Computed values

| formula | space group | case | theory | result |
|---|---|---|---|---|
| trigonal SrPtTeO6 | P312, #149 | - | SevenNet-l3i5 (machine-learned potential) | lowest zone-centre optic mode frequency (negative when imaginary) 112.8 cm^-1 |
| hexagonal zirconium molybdenum phosphide ZrMo6P4 | P-6m2, #187 | cell parameters taken from ZrFe6P4 | PBEsol+DMFT | maximum long-time d-shell magnetic moment in the paramagnetic phase 0.154 μ_B; maximum equal-time d-shell moment 1.693 μ_B; QP mass enhancement 1.125 |
| Sc3AsS3 | Cm | - | sX-LDA | calculated electronic band gap 2.07 eV |
| hexagonal intermetallic NbAlCo | P6_3/mmc, #194 | - | r2SCAN+rVV10 | E_f -0.28 eV/atom |